When BaLaGa3O7 (space group Cmm2) is calculated with hybrid DFT (HSE06), the theoretical energy gap is 5.12 eV.
When HoSc3Se (space group Pbcm) is calculated with DFT (r2SCAN), the ρ is 5.06 g/cm³, the E_hull (compound itself excluded from the hull) is 27 meV atom⁻¹ and the DOS at EF is 0.62 per eV per atom.
When Cd3SiAs2S2 (space group P-4m2) is calculated with DFT (r2SCAN), the magnetization M is 0.00 μB per atom.
We ran r2SCAN+rVV10 on Ti6ZnSb (space group Pm-3) and found that its ρ is 5.85 g/cm³, its E_hull (compound itself excluded from the hull) is 26 meV atom⁻¹, its energy of cohesion is 4.52 eV atom⁻¹ and its DOS at EF is 0.94 per eV per atom.
When SrNpO4 (space group Cmmm) is calculated with hybrid DFT (HSE06), the theoretical energy gap is 3.39 eV.
We ran DFT (r2SCAN) on Cr2CN (space group P-6m2) (remark: the magnetic order is undecided) and found that its largest site-resolved magnetic moment is 0.29 μB, its μ0M is 0.18 T, its modulus of the electron spin polarization P(EF) is 43 % and its FM stabilisation energy against the most favourable competing order is 2 meV per magnetic atom.
We ran band alignment (HSE06, as a correction to r2SCAN) on the (101) surface of La2MoO6 (space group I-42m) (remark: about 0.5 eV less on a face of like energy) and found that its barrier height for electron injection from GaN (HSE06) is 1.66 eV.
When Pb8Tb18CoI18 (space group P-3m1) is calculated with r2SCAN+rVV10, the ρ is 7.27 g/cm³, the E_hull (compound itself excluded from the hull) is 30 meV atom⁻¹ and the DOS at EF is 0.28 per eV per atom.
When AgHg2BSe4 (space group P1) (nonmagnetic calculation) is calculated with r2SCAN+rVV10, the ρ is 7.39 g/cm³ and the energy of cohesion is 2.88 eV atom⁻¹.
When Cs2RbBi2Ta3O12 (space group P21/m) is calculated with r2SCAN+rVV10, the elongation of the Wulff shape is 1.37, the flatness of the Wulff construction is 3.56, the area fraction of the dominant facet family in the Wulff shape is 68 %, the Wulff-averaged surface energy is 0.30 J/m2 and the E_form (5 nm NP) is -2.373 eV atom⁻¹.
When Cd5Zn7Se8S4 (space group P1) is calculated with DFT (r2SCAN), the modulus of elasticity in shear is 23 GPa and the Young's modulus E is 62 GPa.
We ran DFT (r2SCAN) on the helium interstitial (He_{i}) in Hf10Ge7 (space group P-31m) and found that its net cell magnetic moment change ΔM for one added He atom is 0.00 μB.
We ran DFT (r2SCAN) on NaCaAu2As2 (space group P-6m2) and found that its volume is 22.9 Å³ per atom.
When the (11-21) surface of CsZnP (space group P63/mmc) is calculated with DFT (r2SCAN), the E_surf is 0.34 J/m2.
When Cu16ZnGa6ZrB8S32 (space group C2) is calculated with r2SCANh, the magnetization M is 0.00 μB per atom.
Experimentally, SiC (P63mc) has a density of 3210 kg/m³ (6H, 300 K) and a cohesive energy of 6.34 eV per atom (6H). When 6H-SiC is calculated with DFT (r2SCAN), the ρ is 3.22 g/cm³, the E_hull (compound itself excluded from the hull) is -300 meV atom⁻¹ and the energy of cohesion is 6.44 eV atom⁻¹.
We ran DFT (r2SCAN) on K5Sc6Zr12O12N12 (space group C2/m) and found that its volume is 13.2 Å³ per atom.
When Hf5Rh2B12 (space group R-3m) (element: Rh) is calculated with DFT (r2SCAN), the surface energy for the energetically favored orientation and termination is 1.92 J/m2, the work function Φ for the most stable facet and termination is 5.25 eV and the rhodium share of the lowest-energy facet viewed down the surface normal is 90 %.
We ran r2SCAN0 on Lu5CdSc5SiO18 (space group Pc) and found that its theoretical energy gap is 5.82 eV.
When the (11-22) surface plane of Sc3Zr2Bi3 (space group P63/mcm) is calculated with r2SCAN+rVV10, the work function φ is 3.58 eV.
We ran DFT (r2SCAN) on K4Nb12O19 (space group I4/mmm) and found that its magnetization M is 0.00 μB per atom.
We ran DFT (r2SCAN) on TaNb2AuC2S (space group R3m) and found that its ρ is 10.40 g/cm³, its energy of cohesion is 6.77 eV atom⁻¹ and its DOS at EF is 0.476 per eV per atom.
When YThFeCo3Al2 (space group Pmma) is calculated with DFT (r2SCAN), the volume is 17.5 Å³ per atom.
We ran hybrid DFT (HSE06) on BaZrTeO6 (space group P312) and found that its theoretical energy gap is 4.41 eV.
When Zr3Co4Si4 (space group I4/mmm) is calculated with DFT (LDA), the modulus of elasticity in shear is 115 GPa and the Young's modulus E is 290 GPa.
We ran DFT (r2SCAN) on TlLu7Ge4O20 (space group P1) and found that its ΔHf is -2.90 eV atom⁻¹.
In experiments on MoO3 (Pnma), the electronic permittivity is 5.7. When β′-MoO3 (space group P21/c) is calculated with DFT (r2SCAN), the ε∞ (r2SCAN) is 5.48.
We ran DFT (r2SCAN) on the (100) surface plane of Bi12AuTa3O28 (space group P1) (remark: perhaps lowered by a distortion) and found that its E_surf is 0.60 J/m2.
We ran r2SCAN+rVV10 on the (101) surface plane of Cs4AsF3 (space group Cmcm) and found that its E_surf is 0.17 J/m2.
When BaCuSeF (space group P4/nmm) is calculated with the study of doping limits (r2SCAN, against HSE06's band edges), the n-type Fermi-level limit below EC is 1.82 eV.
When Sc5Te4Se4 (space group C2/m) is calculated with r2SCAN+rVV10, the modulus of elasticity in shear is 24 GPa and the Young's modulus E is 63 GPa.
We ran DFT (r2SCAN) on Ba2Rh2In (space group C2/c) and found that its volume is 26.9 Å³ per atom.